DFT results

## gaseous SnBr3, name: tin tribromide
ωB97M-V//ωB97X-D3(BJ) results
remark: not checked against measurements
vertical ionization potential: 9.10 eV
adiabatic ionization potential: 8.26 eV
E(neutral) − E(anion) with both at the neutral equilibrium geometry: 3.29 eV
electron affinity (adiabatic): 4.01 eV
vertical photodetachment energy of the anion: 4.41 eV